First-principles data

We ran r²SCAN on NaBaFe2O6 in C2/m and found that its mass per unit volume is 4.50 g/cm³, its energy relative to competing phases is 99 meV/atom and its atomisation energy per atom is 4.73 eV atom⁻¹.
We ran r2SCAN+rVV10 on RbTaSe₃ in P6₃mc, hexagonal and found that its mass per unit volume is 5.83 g/cm³, its energy relative to competing phases is 9 meV/atom and its atomisation energy per atom is 4.55 eV atom⁻¹.
We ran r2SCAN+rVV10 on Th₆O₃N₃Te₈ in P4̄m2, tetragonal (without spin polarization) and found that its mass per unit volume is 8.64 g/cm³, its atomisation energy per atom is 6.08 eV atom⁻¹ and its density of states at the Fermi level is 0.275 per eV per atom.
When RbMn₂S₂ in I4/mmm, tetragonal is calculated with GGA-PBE, the mass per unit volume is 4.10 g/cm³, the energy relative to competing phases is 87 meV/atom and the atomisation energy per atom is 3.70 eV atom⁻¹.